Simulation summary

r²SCAN on r²SCAN+rVV10 geometries run on Ru(0001) slab with an ordered (2×2) overlayer of O adatoms in threefold hcp positions (¼ monolayer), surface Ru atom (bonded to O and 9 Ru, and to C of the adsorbate; 1.1 Å below the adsorbate-free surface's top heavy atom) beside the adsorbed product of the step Pt(MeCp)Me3 → C9H15Pt* + H* (Pt(MeCp)Me3 dissociates at a C-H bond of the ring's methyl), θ = 0.99 nm⁻² (remark: the product may have lower forms) finished: Bader charge of Ru (ground state) = 0.28 e, Bader charge of Ru (with the core hole, counting its charge) = -0.04 e
r²SCAN on r²SCAN+rVV10 geometries run on clean (110) surface of RuAl, surface Ru atom (bonded to 6 Al and 4 Ru, and to 2 C of the adsorbate; 0.2 Å above the adsorbate-free surface's top heavy atom) beside intact adsorbed tricarbonyl(2,3-dimethylbutadiene)ruthenium, θ = 1.00 nm⁻² (remark: at best metastable, as a reacted form is lower) finished: Bader charge of Ru (ground state) = -1.00 e, Bader charge of Ru (with the core hole, counting its charge) = -1.00 e